Relaxed structures from a DFT study of these cases:
- a 2-atom Mo cluster on Si(100)-(2×1), with one OH and one H on each dimer, and every OH on the same side of the row
- a single Mo adatom on Si(100)-(2×1), with one OH and one H on each dimer, and every OH on the same side of the row
- a 3-atom Mo cluster on Si(100)-(2×1), with one OH and one H on each dimer, and every OH on the same side of the row

They can include metastable forms and reference structures, such as a clean host or a free molecule. Learned potentials proposed many of the starting structures, and made any amorphous part.

A slab (H24MoO4Si56), relaxed in r2SCAN+rVV10 with the first 32 atoms held:
85
Lattice="10.8715 0 0 0 10.8715 0 0 0 29.5" pbc="T T F"
H 0.806 0.806 2.006
H 6.239 0.804 2
H 1.912 1.912 2.006
H 7.35 1.914 2
H 3.524 3.524 2.006
H 8.957 3.522 2
H 4.63 4.63 2.006
H 10.068 4.632 2
H 0.804 6.239 2
H 6.242 6.242 2.006
H 7.348 7.348 2.006
H 1.914 7.35 2
H 3.522 8.957 2
H 8.959 8.959 2.006
H 4.632 10.068 2
H 10.066 10.066 2.006
Si 0 0 2.928
Si 5.436 0 2.928
Si 2.718 2.718 2.928
Si 8.154 2.718 2.928
Si 0 5.436 2.928
Si 5.436 5.436 2.928
Si 2.718 8.154 2.928
Si 8.154 8.154 2.928
Si 4.077 1.359 4.287
Si 9.513 1.359 4.287
Si 1.359 4.077 4.287
Si 6.795 4.077 4.287
Si 4.077 6.795 4.287
Si 9.513 6.795 4.287
Si 1.359 9.513 4.287
Si 6.795 9.513 4.287
Si 8.146 0.025 5.65
Si 5.453 2.685 5.642
Si 10.836 2.755 5.641
Si 2.69 5.447 5.65
Si 8.178 5.416 5.644
Si 0.031 8.13 5.642
Si 5.41 8.18 5.642
Si 2.745 10.847 5.642
Si 1.356 1.373 6.869
Si 4.104 4.089 6.945
Si 6.797 6.802 6.911
Si 9.502 9.478 6.946
Si 6.795 1.357 7.06
Si 9.511 4.085 7.084
Si 1.355 6.788 7.067
Si 4.076 9.514 7.076
Si 5.467 5.442 8.246
Si 10.853 10.857 8.247
Si 2.73 2.753 8.273
Si 8.142 8.134 8.265
Si 8.135 2.72 8.45
Si 2.713 8.142 8.447
Si 0.003 5.446 8.474
Si 5.451 10.87 8.453
Mo 1.372 1.348 9.576
Si 6.729 4.144 9.727
Si 4.152 6.726 9.687
Si 9.444 6.863 9.734
Si 6.861 9.447 9.726
Si 9.516 1.354 9.775
Si 4.081 1.307 9.852
Si 1.347 4.077 9.856
Si 1.414 9.509 9.862
Si 4.932 3.226 10.94
Si 3.25 4.961 10.95
Si 7.643 5.943 10.943
Si 5.922 7.657 10.937
Si 10.357 8.664 10.945
Si 8.656 10.38 10.947
Si 2.618 0.104 11.192
Si 0.187 2.485 11.183
H 8.003 5.576 12.346
H 5.315 2.912 12.352
H 10.673 8.288 12.358
O 8.277 0.028 12.487
O 2.983 5.557 12.488
O 5.498 8.141 12.472
O 10.634 2.865 12.72
H 2.808 10.801 12.656
H 4.82 7.603 12.896
H 7.701 10.321 12.996
H 9.906 2.348 13.084
H 2.441 5.016 13.07

A slab (H24MoO4Si56), relaxed in PBEsol with the first 32 atoms held:
85
Lattice="10.8715 0 0 0 10.8715 0 0 0 29.5" pbc="T T F"
H 0.806 0.806 2.006
H 6.239 0.804 2
H 1.912 1.912 2.006
H 7.35 1.914 2
H 3.524 3.524 2.006
H 8.957 3.522 2
H 4.63 4.63 2.006
H 10.068 4.632 2
H 0.804 6.239 2
H 6.242 6.242 2.006
H 7.348 7.348 2.006
H 1.914 7.35 2
H 3.522 8.957 2
H 8.959 8.959 2.006
H 4.632 10.068 2
H 10.066 10.066 2.006
Si 0 0 2.928
Si 5.436 0 2.928
Si 2.718 2.718 2.928
Si 8.154 2.718 2.928
Si 0 5.436 2.928
Si 5.436 5.436 2.928
Si 2.718 8.154 2.928
Si 8.154 8.154 2.928
Si 4.077 1.359 4.287
Si 9.513 1.359 4.287
Si 1.359 4.077 4.287
Si 6.795 4.077 4.287
Si 4.077 6.795 4.287
Si 9.513 6.795 4.287
Si 1.359 9.513 4.287
Si 6.795 9.513 4.287
Si 8.145 0.027 5.646
Si 5.456 2.682 5.638
Si 10.834 2.757 5.636
Si 2.688 5.449 5.646
Si 8.179 5.416 5.64
Si 0.034 8.127 5.638
Si 5.408 8.183 5.638
Si 2.744 10.848 5.637
Si 1.358 1.377 6.861
Si 4.113 4.098 6.934
Si 6.797 6.806 6.902
Si 9.494 9.47 6.936
Si 6.798 1.357 7.057
Si 9.511 4.087 7.076
Si 1.354 6.787 7.063
Si 4.076 9.517 7.066
Si 5.473 5.447 8.24
Si 10.848 10.849 8.227
Si 2.741 2.765 8.257
Si 8.138 8.132 8.263
Si 8.141 2.721 8.439
Si 2.712 8.148 8.431
Si 5.448 10.87 8.441
Si 0.005 5.441 8.465
Mo 1.374 1.351 9.545
Si 6.734 4.142 9.712
Si 4.15 6.735 9.671
Si 9.448 6.859 9.72
Si 6.859 9.455 9.718
Si 4.071 1.311 9.827
Si 9.533 1.359 9.756
Si 1.346 4.064 9.842
Si 1.411 9.524 9.833
Si 4.922 3.233 10.906
Si 3.25 4.962 10.922
Si 7.641 5.947 10.919
Si 5.926 7.655 10.919
Si 10.355 8.675 10.91
Si 8.664 10.386 10.922
Si 2.606 0.118 11.174
Si 0.21 2.464 11.186
H 5.296 2.912 12.331
H 7.997 5.583 12.336
H 10.681 8.307 12.335
O 8.299 0.042 12.473
O 2.983 5.562 12.468
O 5.504 8.121 12.469
H 2.804 10.805 12.647
O 10.673 2.809 12.744
H 4.824 7.558 12.88
H 2.417 5.02 13.042
H 7.713 10.325 12.981
H 9.94 2.267 13.094

A slab (H24MoO4Si56), relaxed in rev-vdW-DF2 with the first 32 atoms held:
85
Lattice="10.8715 0 0 0 10.8715 0 0 0 29.5" pbc="T T F"
H 0.806 0.806 2.006
H 6.239 0.804 2
H 1.912 1.912 2.006
H 7.35 1.914 2
H 3.524 3.524 2.006
H 8.957 3.522 2
H 4.63 4.63 2.006
H 10.068 4.632 2
H 0.804 6.239 2
H 6.242 6.242 2.006
H 7.348 7.348 2.006
H 1.914 7.35 2
H 3.522 8.957 2
H 8.959 8.959 2.006
H 4.632 10.068 2
H 10.066 10.066 2.006
Si 0 0 2.928
Si 5.436 0 2.928
Si 2.718 2.718 2.928
Si 8.154 2.718 2.928
Si 0 5.436 2.928
Si 5.436 5.436 2.928
Si 2.718 8.154 2.928
Si 8.154 8.154 2.928
Si 4.077 1.359 4.287
Si 9.513 1.359 4.287
Si 1.359 4.077 4.287
Si 6.795 4.077 4.287
Si 4.077 6.795 4.287
Si 9.513 6.795 4.287
Si 1.359 9.513 4.287
Si 6.795 9.513 4.287
Si 8.147 0.024 5.659
Si 5.454 2.684 5.65
Si 10.836 2.756 5.652
Si 2.691 5.446 5.659
Si 8.177 5.417 5.654
Si 0.032 8.13 5.65
Si 5.409 8.181 5.652
Si 2.742 10.85 5.652
Si 1.356 1.376 6.892
Si 6.797 6.804 6.931
Si 4.11 4.093 6.963
Si 9.499 9.473 6.964
Si 6.798 1.358 7.076
Si 9.51 4.087 7.101
Si 1.355 6.787 7.082
Si 4.074 9.517 7.091
Si 2.735 2.761 8.302
Si 5.47 5.445 8.276
Si 8.141 8.133 8.296
Si 10.847 10.856 8.274
Si 5.451 0.001 8.474
Si 8.134 2.722 8.474
Si 0.002 5.449 8.498
Si 2.711 8.144 8.467
Mo 1.374 1.349 9.613
Si 4.149 6.732 9.72
Si 9.516 1.361 9.81
Si 6.731 4.143 9.765
Si 9.447 6.863 9.773
Si 6.859 9.454 9.76
Si 4.09 1.309 9.889
Si 1.342 4.082 9.891
Si 1.414 9.505 9.897
Si 4.931 3.23 10.99
Si 3.243 4.968 10.991
Si 7.646 5.941 10.989
Si 5.921 7.662 10.979
Si 10.357 8.667 10.995
Si 8.652 10.389 10.99
Si 2.632 0.092 11.232
Si 0.193 2.483 11.239
H 5.321 2.909 12.409
H 8.011 5.569 12.4
H 10.681 8.283 12.414
O 8.262 0.061 12.536
O 2.966 5.594 12.533
O 5.495 8.159 12.525
H 2.823 10.79 12.707
O 10.642 2.868 12.792
H 4.817 7.611 12.961
H 2.392 5.071 13.119
H 7.671 10.357 13.053
H 9.914 2.338 13.167

A slab (H24Mo2O4Si56), relaxed in r2SCAN+rVV10 with the first 32 atoms held:
86
Lattice="10.8715 0 0 0 10.8715 0 0 0 29.5" pbc="T T F"
H 0.806 0.806 2.006
H 6.239 0.804 2
H 1.912 1.912 2.006
H 7.35 1.914 2
H 3.524 3.524 2.006
H 8.957 3.522 2
H 4.63 4.63 2.006
H 10.068 4.632 2
H 0.804 6.239 2
H 6.242 6.242 2.006
H 7.348 7.348 2.006
H 1.914 7.35 2
H 3.522 8.957 2
H 8.959 8.959 2.006
H 4.632 10.068 2
H 10.066 10.066 2.006
Si 0 0 2.928
Si 5.436 0 2.928
Si 2.718 2.718 2.928
Si 8.154 2.718 2.928
Si 0 5.436 2.928
Si 5.436 5.436 2.928
Si 2.718 8.154 2.928
Si 8.154 8.154 2.928
Si 4.077 1.359 4.287
Si 9.513 1.359 4.287
Si 1.359 4.077 4.287
Si 6.795 4.077 4.287
Si 4.077 6.795 4.287
Si 9.513 6.795 4.287
Si 1.359 9.513 4.287
Si 6.795 9.513 4.287
Si 5.44 2.698 5.625
Si 10.853 2.738 5.622
Si 8.19 5.405 5.65
Si 2.704 5.453 5.649
Si 0.016 8.143 5.629
Si 8.135 0.015 5.651
Si 5.422 8.169 5.657
Si 2.737 10.858 5.669
Si 1.346 1.4 6.923
Si 4.113 4.093 6.94
Si 6.812 6.783 6.935
Si 9.487 9.469 6.946
Si 6.725 1.322 7.042
Si 9.557 4.053 7.048
Si 1.398 6.858 7.044
Si 4.082 9.518 7.083
Si 10.81 0.007 8.228
Si 8.096 2.675 8.324
Si 2.685 2.843 8.274
Si 5.499 5.406 8.277
Si 8.167 8.1 8.303
Si 0.088 5.467 8.354
Si 5.397 0.005 8.509
Si 2.726 8.191 8.489
Si 9.436 1.281 9.732
Mo 1.106 1.602 9.702
Si 4.155 6.707 9.705
Si 3.969 1.414 9.839
Mo 9.704 3.874 9.788
Si 6.762 4.07 9.779
Si 9.52 6.812 9.771
Si 6.843 9.422 9.762
Si 1.327 9.611 9.826
Si 1.386 4.114 9.878
Si 5.959 7.575 10.929
Si 4.902 3.258 10.996
Si 3.218 5.01 11.046
Si 7.726 5.862 10.996
Si 10.353 8.673 10.972
Si 8.605 10.358 11.007
Si 2.403 0.316 11.224
Si 10.716 2.576 11.503
H 5.245 2.882 12.402
H 10.714 8.361 12.389
H 7.962 5.623 12.451
O 5.424 7.872 12.484
O 2.898 5.531 12.585
O 8.139 10.695 12.567
H 2.767 10.806 12.611
H 3.487 6.218 12.917
H 5.976 8.451 13.019
H 8.777 0.362 13.052
O 10.472 2.071 13.069
H 9.939 2.691 13.579

A slab (H24Mo2O4Si56), relaxed in r2SCAN+rVV10 with the first 32 atoms held:
86
Lattice="10.8715 0 0 0 10.8715 0 0 0 29.5" pbc="T T F"
H 0.806 0.806 2.006
H 6.239 0.804 2
H 1.912 1.912 2.006
H 7.35 1.914 2
H 3.524 3.524 2.006
H 8.957 3.522 2
H 4.63 4.63 2.006
H 10.068 4.632 2
H 0.804 6.239 2
H 6.242 6.242 2.006
H 7.348 7.348 2.006
H 1.914 7.35 2
H 3.522 8.957 2
H 8.959 8.959 2.006
H 4.632 10.068 2
H 10.066 10.066 2.006
Si 0 0 2.928
Si 5.436 0 2.928
Si 2.718 2.718 2.928
Si 8.154 2.718 2.928
Si 0 5.436 2.928
Si 5.436 5.436 2.928
Si 2.718 8.154 2.928
Si 8.154 8.154 2.928
Si 4.077 1.359 4.287
Si 9.513 1.359 4.287
Si 1.359 4.077 4.287
Si 6.795 4.077 4.287
Si 4.077 6.795 4.287
Si 9.513 6.795 4.287
Si 1.359 9.513 4.287
Si 6.795 9.513 4.287
Si 8.137 0.014 5.649
Si 5.447 2.703 5.63
Si 10.852 2.736 5.622
Si 8.184 5.401 5.649
Si 0.022 8.15 5.625
Si 2.704 5.454 5.652
Si 5.42 8.167 5.657
Si 2.732 10.852 5.668
Si 1.317 1.369 6.922
Si 4.122 4.104 6.948
Si 6.805 6.778 6.935
Si 9.498 9.476 6.941
Si 6.733 1.32 7.045
Si 9.535 4.032 7.046
Si 1.398 6.865 7.042
Si 4.071 9.506 7.083
Si 2.712 2.772 8.222
Si 10.744 0.035 8.278
Si 5.492 5.423 8.307
Si 0.044 5.492 8.321
Si 8.187 8.088 8.275
Si 8.13 2.624 8.355
Si 2.715 8.192 8.512
Si 5.4 10.861 8.487
Mo 1.119 1.61 9.703
Si 1.441 4.154 9.717
Si 6.885 9.432 9.699
Si 3.98 1.386 9.826
Mo 9.717 3.884 9.791
Si 6.782 4.067 9.77
Si 4.171 6.747 9.769
Si 9.522 6.825 9.777
Si 1.306 9.619 9.841
Si 9.479 1.334 9.888
Si 6.024 7.63 10.93
Si 4.921 3.233 10.968
Si 3.233 4.976 11.004
Si 7.734 5.858 10.998
Si 10.332 8.686 10.995
Si 8.578 10.367 11.046
Si 2.404 0.315 11.226
Si 0.162 2.891 11.502
H 5.232 2.87 12.385
H 10.706 8.342 12.401
H 7.972 5.622 12.452
O 5.742 8.175 12.485
O 2.875 5.415 12.565
O 8.049 10.672 12.585
H 2.788 10.824 12.613
H 7.355 10.082 12.903
H 2.319 4.765 13.018
H 5.192 7.615 13.041
O 0.709 3.176 13.052
H 0.088 3.7 13.571

A slab (H24Mo2O4Si56), relaxed in PBEsol with the first 32 atoms held:
86
Lattice="10.8715 0 0 0 10.8715 0 0 0 29.5" pbc="T T F"
H 0.806 0.806 2.006
H 6.239 0.804 2
H 1.912 1.912 2.006
H 7.35 1.914 2
H 3.524 3.524 2.006
H 8.957 3.522 2
H 4.63 4.63 2.006
H 10.068 4.632 2
H 0.804 6.239 2
H 6.242 6.242 2.006
H 7.348 7.348 2.006
H 1.914 7.35 2
H 3.522 8.957 2
H 8.959 8.959 2.006
H 4.632 10.068 2
H 10.066 10.066 2.006
Si 0 0 2.928
Si 5.436 0 2.928
Si 2.718 2.718 2.928
Si 8.154 2.718 2.928
Si 0 5.436 2.928
Si 5.436 5.436 2.928
Si 2.718 8.154 2.928
Si 8.154 8.154 2.928
Si 4.077 1.359 4.287
Si 9.513 1.359 4.287
Si 1.359 4.077 4.287
Si 6.795 4.077 4.287
Si 4.077 6.795 4.287
Si 9.513 6.795 4.287
Si 1.359 9.513 4.287
Si 6.795 9.513 4.287
Si 8.136 0.015 5.644
Si 5.449 2.705 5.626
Si 10.854 2.735 5.617
Si 8.186 5.395 5.646
Si 2.704 5.456 5.648
Si 0.028 8.149 5.617
Si 5.422 8.165 5.65
Si 2.73 10.849 5.665
Si 1.31 1.36 6.916
Si 4.135 4.119 6.941
Si 6.804 6.773 6.925
Si 9.495 9.469 6.924
Si 6.726 1.311 7.036
Si 9.533 4.024 7.039
Si 1.414 6.879 7.033
Si 4.071 9.499 7.068
Si 2.721 2.77 8.184
Si 10.71 0.037 8.274
Si 8.137 2.603 8.337
Si 5.498 5.43 8.316
Si 0.05 5.493 8.277
Si 8.199 8.07 8.256
Si 2.725 8.198 8.513
Si 5.389 10.856 8.47
Mo 1.12 1.608 9.656
Si 6.801 4.049 9.739
Si 1.438 4.153 9.671
Si 6.898 9.434 9.653
Si 3.963 1.383 9.799
Mo 9.708 3.899 9.764
Si 4.176 6.754 9.783
Si 9.542 6.806 9.751
Si 1.302 9.636 9.815
Si 9.488 1.353 9.92
Si 4.921 3.231 10.921
Si 6.075 7.622 10.893
Si 3.229 4.957 10.976
Si 7.761 5.83 10.97
Si 10.329 8.687 10.953
Si 8.575 10.352 11.024
Si 2.385 0.329 11.207
Si 0.196 2.905 11.46
H 5.216 2.862 12.352
H 7.987 5.61 12.441
H 10.706 8.353 12.374
O 5.856 8.221 12.452
O 2.829 5.307 12.553
O 8.017 10.588 12.574
H 2.749 10.864 12.618
H 7.309 9.957 12.821
H 2.216 4.628 12.918
O 0.773 3.219 13.009
H 5.382 7.644 13.075
H 0.13 3.728 13.536

A slab (H24Mo2O4Si56), relaxed in rev-vdW-DF2 with the first 32 atoms held:
86
Lattice="10.8715 0 0 0 10.8715 0 0 0 29.5" pbc="T T F"
H 0.806 0.806 2.006
H 6.239 0.804 2
H 1.912 1.912 2.006
H 7.35 1.914 2
H 3.524 3.524 2.006
H 8.957 3.522 2
H 4.63 4.63 2.006
H 10.068 4.632 2
H 0.804 6.239 2
H 6.242 6.242 2.006
H 7.348 7.348 2.006
H 1.914 7.35 2
H 3.522 8.957 2
H 8.959 8.959 2.006
H 4.632 10.068 2
H 10.066 10.066 2.006
Si 0 0 2.928
Si 5.436 0 2.928
Si 2.718 2.718 2.928
Si 8.154 2.718 2.928
Si 0 5.436 2.928
Si 5.436 5.436 2.928
Si 2.718 8.154 2.928
Si 8.154 8.154 2.928
Si 4.077 1.359 4.287
Si 9.513 1.359 4.287
Si 1.359 4.077 4.287
Si 6.795 4.077 4.287
Si 4.077 6.795 4.287
Si 9.513 6.795 4.287
Si 1.359 9.513 4.287
Si 6.795 9.513 4.287
Si 5.442 2.706 5.636
Si 10.85 2.737 5.634
Si 0.015 8.153 5.631
Si 8.133 0.016 5.659
Si 8.18 5.403 5.659
Si 2.7 5.456 5.661
Si 5.417 8.169 5.667
Si 2.725 10.857 5.679
Si 1.306 1.368 6.95
Si 4.115 4.103 6.965
Si 6.798 6.776 6.953
Si 9.487 9.472 6.96
Si 6.72 1.318 7.058
Si 9.526 4.029 7.062
Si 1.388 6.868 7.054
Si 4.061 9.508 7.096
Si 10.73 0.029 8.311
Si 2.706 2.772 8.252
Si 5.485 5.42 8.332
Si 0.028 5.496 8.34
Si 8.176 8.084 8.306
Si 8.111 2.626 8.377
Si 2.697 8.199 8.53
Si 5.383 10.867 8.512
Si 1.427 4.161 9.748
Si 6.864 9.434 9.729
Mo 1.09 1.621 9.757
Mo 9.705 3.878 9.831
Si 6.772 4.067 9.811
Si 4.149 6.749 9.782
Si 9.508 6.817 9.82
Si 9.45 1.325 9.927
Si 3.966 1.392 9.868
Si 1.289 9.618 9.883
Si 4.906 3.24 11.02
Si 3.213 4.992 11.04
Si 7.707 5.869 11.046
Si 5.984 7.638 10.962
Si 10.315 8.68 11.046
Si 8.548 10.359 11.095
Si 2.388 0.316 11.278
Si 0.139 2.903 11.579
H 5.225 2.87 12.444
H 7.956 5.625 12.507
O 5.647 8.205 12.514
H 10.698 8.328 12.459
O 2.841 5.477 12.6
O 8.003 10.669 12.643
H 2.789 10.811 12.668
H 7.28 10.09 12.947
H 5.037 7.662 13.044
O 0.71 3.223 13.132
H 2.271 4.833 13.067
H 0.071 3.729 13.666
